## lithium azide (LiN3) (C2/m, monoclinic), (010) surface, film thickness 11.5 Å
r²SCAN+rVV10 results
ionisation energy: 6.02 eV